MACE-MPA-0 (machine-learned potential) predicts that CaMg2Ag3 in P4/mmm has a volume of 20.8 Å³ per atom.